{"compound": "Sb4Se3", "space_group": "Pnma", "system": "at 0.5 GPa", "method": "HSE06+D3(BJ)", "calculated band gap [eV]": 1.70}